r2SCAN predicts that Sr4PSe2 (Cmcm) has a N(E) within ~0.4 eV of EF of 0.417 states/eV per atom.
PBEsol gives neutral Mn_Ga in Mn4ZnGaC2 (No. 187) (32 atoms/cell) a N(E) within ~0.4 eV of EF of 0.769 states/eV per atom, a degree of spin polarisation around EF of 8.03 %, a total spin magnetic moment of the cell of 31.15 μ_B and a maximum local spin moment of 3.005 μ_B.